{"formula": "La2Os2CuBr", "sg": "P-3m1", "xc": "DFT (PBE)", "volume [Å³/atom]": 27}
{"formula": "KGdPt4", "sg": "F-43m", "xc": "DFT (r2SCAN)", "volume [Å³/atom]": 19}
{"formula": "SrNiGe", "sg": "P6_3/mmc", "xc": "DFT (r2SCAN)", "net magnetic moment [μB/atom]": 0.0}
{"formula": "SrOs2Si2", "sg": "I4/mmm", "case": "no spin", "xc": "DFT (r2SCAN)", "density [g/cm³]": 9.56, "cohesive energy [eV/atom]": 6.00, "states at Fermi level [per eV per atom]": 0.43}
{"formula": "V3GeC", "sg": "Cmcm", "xc": "DFT (r2SCAN)", "shear modulus [GPa]": 105, "Young's modulus [GPa]": 270}
{"formula": "CaTiN2", "sg": "P4/nmm", "xc": "DD-r2SCANH", "calculated band gap [eV]": 2.1}
{"formula": "Co2O(PO4)", "sg": "Pnma", "xc": "r2SCAN+U", "calculated band gap [eV]": 1.6}
{"formula": "SrCaSeS", "sg": "P4mm", "xc": "vdW-DF-cx", "calculated band gap [eV]": 2.1}
{"formula": "IrTeBr", "sg": "P6_3mc", "xc": "r2SCAN+rVV10", "net magnetic moment [μB/atom]": 0.0}
{"formula": "Ba2SrCu3O6", "sg": "C2/m", "xc": "hybrid DFT (HSE06)", "calculated band gap [eV]": 2.8}
{"formula": "Mg2Mn3Si5N10", "sg": "P1", "xc": "DFT (r2SCAN)", "calculated band gap [eV]": 1.5}
{"formula": "CaBi2S3Br2", "sg": "R-3m", "xc": "r2SCAN+rVV10", "density [g/cm³]": 5.24, "energy above competing phases [meV/atom]": 28, "cohesive energy [eV/atom]": 3.55}
{"formula": "Li3Mn4Co5Ge4", "sg": "P-43m", "xc": "DFT (PBE)", "volume [Å³/atom]": 12}
{"formula": "Tl2Cu3FeSe4", "sg": "Cmme", "xc": "DFT (r2SCAN)", "density [g/cm³]": 7.42, "energy above competing phases [meV/atom]": -5, "cohesive energy [eV/atom]": 3.42, "states at Fermi level [per eV per atom]": 0.37, "experiment": "Tl2Cu3FeSe4 (bukovite, I4/mmm): density 7.4 g/cm³ (calculated from X-ray cell)"}
{"formula": "LiFeSiO4", "sg": "Pc", "xc": "r2SCAN+U", "density [g/cm³]": 3.04, "energy above competing phases [meV/atom]": 69}
{"formula": "LiCaAs", "sg": "Pnma", "xc": "an optimally tuned hybrid with spin-orbit coupling", "calculated band gap [eV]": 2.0}